First-principles data

formula, space group, method, result
EuGeP₂O₈, No. 12, r²SCAN, m_e* along b 0.46 m_e; electron effective mass along an axis tilted 10 degrees from [10−1] 0.64 m_e; electron effective mass along an axis tilted 6 degrees from [101] 0.79 m_e
MnCO₇S, No. 11, r2SCAN+U+rVV10, m_e* along b 0.32 m_e
SnPtSe, No. 29, r²SCAN, effective electron mass in the c direction 0.14 m_e; m_e*[100] 0.18 m_e; m_e* along b 0.24 m_e
C₁₂H₁₁ClN₄O, No. 2, r2SCAN+rVV10, electron effective mass m* along a direction tilted 9° from the reciprocal axis a* 3.4 m_e; electron effective mass at 6° from the b axis 9.8 m_e
RbMnGaF6, P312, r2SCAN+U, electron effective mass in the ab plane 0.56 m_e; effective electron mass in the c direction 0.65 m_e
C₁₅H₁₂S₄, No. 18, r2SCAN+rVV10, m_e*[100] 4.0 m_e; effective electron mass in the c direction 5.7 m_e; m_e* along b 7.2 m_e
C₄H₆O₂S₄, No. 2, r2SCAN+rVV10, electron effective mass m* along a direction tilted 23° from the reciprocal axis a* 2.9 m_e; electron effective mass along an axis tilted 13 degrees from [1−1−1] 4.6 m_e; electron effective mass along an axis tilted 8 degrees from [01−1] 7.9 m_e
TiRbI₃, No. 1, r2SCAN+U+rVV10, effective mass of electrons at an angle of 2° to the crystallographic a axis 37 m_e
C18H12N6O4Zn, C2, r2SCAN+rVV10, m_e* along b 6.3 m_e; electron effective mass m* along a direction tilted 5° from the reciprocal axis a* 8.7 m_e; m_e* (5° from [001]) 13 m_e
Pa₂Li₃NaSe₆, No. 12, r²SCAN, effective electron mass in the c direction 2.7 m_e; m_e* along b 4.9 m_e; conduction-band effective mass along the bc-plane normal 32 m_e
NpPO₄F, No. 12, r²SCAN, m_e* (5° from [001]) 20 m_e
LiBaPO₄ (lithium barium orthophosphate), No. 173, r²SCAN, electron effective mass in the ab plane 0.55 m_e; effective electron mass in the c direction 0.68 m_e